First-principles data

r²SCAN run on amorphous indium zinc oxide with an atomic In:Zn ratio of 5:1, O atom (bonded to 3 In; 3.84 Å from the defect) at an O vacancy holding one H (charge +1; as H on metal; the missing O was bonded to 4 In; nearest metals In at 2.0 Å, In at 2.4 Å, In at 2.4 Å, In at 2.9 Å and In at 3.4 Å) (remark: such values missed their lab check; a learned potential made the glass) finished: ¹⁷O quadrupole coupling constant (C_Q) = 4.92 MHz, η (EFG) = 0.35
r²SCAN run on amorphous indium gallium oxide with an atomic In:Ga ratio of 1:2, O atom (bonded to 2 In and 2 Ga; 3.38 Å from the defect) at interstitial H (charge -1; as H on metal; nearest metals Ga at 1.6 Å, In at 2.1 Å, Ga at 2.8 Å, Ga at 2.8 Å and Ga at 2.8 Å) (remark: not checked against measurements; a learned potential made the glass; usually not the lowest form at this charge; without the cell's charged background, about 0.2 eV higher per unit of positive charge; with the core hole its sign may differ) finished: initial-state O 1s core-level binding energy shift relative to the O average in the defect-free film = -0.26 eV, initial-state O 1s core-level shift (CLS) from the same atom's binding energy in the pristine structure = -0.22 eV
PBE0-D3(BJ)/SMD//B3LYP-D4 with 12 explicit outer waters run on conversion of [Cu(C₅H₇O₂)(H₂O)] to [Cu(C₅H₇O₂)₂]⁻ in water by uptake of one C₅H₇O₂⁻ anion and loss of H₂O, ligand, in any protonation state: acetylacetonate (remark: the same calculation in ωB97M-V/SMD missed its lab check; the method's mean absolute error on like measurements is 3.3 log units) finished: log10 of the complex formation constant at 25 °C = 3.2
BEEF-vdW + harmonic transition-state theory on rescaled rev-vdW-DF2 geometries and vibrations run on inward diffusion of P at the Si-terminated C54-TiSi2(111) surface, axes a < b < c, 1.5 P atoms/nm², from its most stable site on the surface to that up to 2.15 Å deep (remark: not checked against measurements; the clean surface is partly reconstructed; the saddle leads to a state with a displaced host atom) finished: log₁₀(k/s⁻¹) at 200 °C = -19.1, log₁₀(k/s⁻¹) at 300 °C = -13.6, log₁₀(k/s⁻¹) at 400 °C = -9.7
r2SCAN on HSE06 geometries run on diamond cubic Si (Fd3̄m), Liᵢ-v_{Si}, charge +1, spin 1, about C3v symmetry, nucleus: Si with 3 Si at 2.35 to 2.36 Å, 3.93 Å from the atom with the most spin finished: integrated spin magnetization in the atom's Voronoi volume = -0.095 electrons
optB88-vdW//rev-vdW-DF2 run on reaction PtCl2(CO)2* → PtCl2(CO)* + CO* on Si-terminated PtSi(011) (axes b < a < c) precovered with 17.7 Pt per nm², lateral cell area: 1.58 nm² (remark: the same calculation in rev-vdW-DF2 missed its lab check on clean surfaces' barriers; the surface itself rearranges; an adsorbed state may be short-lived) finished: activation energy from the adsorbed reactant = 0.01 eV
PBEsol ΔSCF on HSE06 geometries run on fully strained Al₀.₂₅Ga₀.₇₅N epilayer on GaN(0001), N atom (bonded to 3 Ga at 1.91 to 1.97 Å and 1 Al at 1.93 Å; 2.3 Å from the defect's centre; 1.6 Å into the Al0.25Ga0.75N from the interface at the N face (000-1) of GaN) at interstitial H (charge -1; 0.3 Å into the Al0.25Ga0.75N from the interface at the N face (000-1) of GaN) in a stack (remark: atoms' shifts narrowly missed their lab check; one small model of the interface; the alloy is an ordered stand-in) finished: ΔEB(N 1s) relative to the same atom in the defect-free system = -0.73 eV, initial-state component of the N 1s CLS vs. the same atom in the defect-free cell = -0.71 eV, N 1s chemical shift due to final-state effects, relative to the same atom in the defect-free system = -0.02 eV
DD-PBE0 on HSE06 geometries run on monoclinic HfO2 (P21/c), Os on Hf's site, charge +2, spin 1, about C1 symmetry, nucleus: Os with 7 O at 1.88 to 2.09 Å, part of the defect and with the most spin (remark: transition-metal guests' couplings missed their lab check; the orbital term is left out, and may be large; the isotropic part lacks core polarization) finished: ¹⁸⁹Os hyperfine anisotropy (A∥ − A_iso)/2 = 23.6 MHz
r2SCAN-D4//ωB97X-D3(BJ) run on gas-phase ion-pair formation e⁻ + Hf(CF3)(NMe2)3 → Hf(CF3)(NMe2)2⁺ (rearranged) + NMe2⁻ + e⁻ (remark: not checked against measurements) finished: minimum energy thermochemically required for the reaction at 0 K = 7.86 eV
detailed balance with unit sticking on optB88-vdW//rev-vdW-DF2 run on SiBr₃CH₃ adsorbed on the Si-terminated HfSi(210) surface (b < c < a) (remark: the same calculation in rev-vdW-DF2 missed its lab check on binding energies) finished: log10(k_des/s⁻¹) at 200 °C = 7.1, log10(k_des/s⁻¹) at 300 °C = 8.7, log10(k_des/s⁻¹) at 400 °C = 9.8
r2SCAN+rVV10 run on In-substituted anatase TiO₂ with 2 In on the Ti sublattice and 1 vacancy on the O sublattice per 24 f.u., configuration: lowest-energy found, stress: none, space group: Pm (remark: not checked against measurements) finished: average length of the bonds to indium = 2.092 Å, effective co-ordination number of indium = 5.2, average length of the bonds to titanium = 1.941 Å, effective co-ordination number of titanium = 5.8
PBEsol ΔSCF on r2SCAN geometries run on 4H-SiC (P63mc), Ti on Si's site next to interstitial F, 4H polytype, charge -1, on the Si site with 4 C at 1.89 to 1.90 Å, atom: C with 3 Si at 1.83 to 1.89 Å, 1 Ti at 2.06 Å and 1 F at 2.33 Å, 2.1 Å from the defect (remark: such values missed their lab check) finished: C 1s core-level shift relative to the same site in the perfect crystal = -0.91 eV, ΔEB(C 1s) relative to the perfect-crystal C site average = -0.94 eV
r2SCAN ΔSCF on HSE06 geometries run on Al₂O₃ layer on the 4H-SiC(0001) surface, Si atom (bonded to 1 H at 1.76 Å and 3 C at 1.83 to 1.87 Å; bonded to the added H; 6.1 Å into the 4H-SiC from the interface at the Si face (0001) of 4H-SiC) at interstitial H (charge +1; 4.6 Å into the 4H-SiC from the interface at the Si face (0001) of 4H-SiC) in a stack (remark: atoms' shifts narrowly missed their lab check; one small model of the interface; the frozen core made Si's shifts 12% too large in test molecules) finished: shift in the silicon 2p core-electron binding energy from its mean inside the pristine 4H-SiC = 1.11 eV
HSE06 run on wurtzite GaN, Nᵢ-Sc_{Ga}, charge +1, spin 1, about Cs symmetry, nucleus: N with 1 N at 1.26 Å, 2 Ga at 1.98 Å and 1 Sc at 2.59 Å, part of the defect, 1.26 Å from the atom with the most spin finished: isotropic ¹⁴N hfcc = 11.2 MHz, ¹⁴N anisotropic hyperfine constant b (A∥ = a + 2b) = 10.3 MHz, ¹⁴N nuclear quadrupole coupling constant = 0.62 MHz, quadrupole asymmetry parameter = 0.25, integrated spin magnetization in the atom's Voronoi volume = 0.731 electrons, spin-up minus spin-down s occupation in the atom's PAW sphere = 0.016 electrons
HSE06 + transition-state theory with r2SCAN prefactors run on interstitial H in amorphous In-Zn oxide (In:Zn = 2:1), 168-atom sample no. 5 (remark: a learned potential made the glass; the activation energy is too high, to judge by measurements) finished: log10 D0 (cm²/s), q = +1, 100–400 °C = -0.9
HSE06 run on Ge₄Se₃S (P1̄), I_{S} center, chemically ordered alloy, elemental reservoirs (Δμi = 0 for all species) (remark: not checked against measurements) finished: defect formation energy at mid-gap = 0.99 eV, energetically most favorable charge state, Fermi level halfway between VBM and CBM = 1 e, defect formation energy at the valence band maximum (q = +1) = 0.25 eV